Computed values

Q: What does GGA-PBEsol give for ordered ZnS0.5Te0.5 (#156) (remark: without LO-TO splitting)?
A: The highest Γ-point phonon frequency is 298 cm-1.

Q: What does GGA-PBEsol give for Ta3V (Fm-3m)?
A: The average DOS within approximately ±0.4 eV of the Fermi level is 1.404 states/eV per atom, the maximum zone-centre phonon frequency ω_max of the modelled cell is 206.2 cm-1 and the mixing enthalpy (reference states: V and Ta, both in space group Im-3m) is 48.94 meV per atom.

Task: estimate the PET-OMat-S (machine-learned potential) result for Cu2TaTi (#123).
Answer: bulk elastic modulus 156 GPa

Q: What does GGA-PBEsol give for BSiW2 (#187)?
A: The formation energy from the elements is -0.10 eV per atom.

Task: estimate the r²SCAN result for LiBaAs (P-6m2) (at 1 GPa).
Answer: reciprocal of the direction-averaged inverse hole effective mass 0.232 mₑ

Task: estimate the GGA-PBE result for α-NaFeO2-type potassium bismuth sulfide.
Answer: electron effective mass 0.25 mₑ

Task: estimate the GGA-PBEsol result for AlAsIn2P2 (#119).
Answer: cell volume per atom 24.4 A^3/atom

In the lab, unstrained InN (P63mc) shows a band gap of 0.7 eV (300 K, direct).
Task: estimate the PBE0 result for wurtzite indium(III) nitride ((0001) biaxial strain, ε = +2.4%) (remark: doubtful: the step to a band edge, which was taken from another method's bands, may not hold here).
Answer: computed band gap Eg 1.22 eV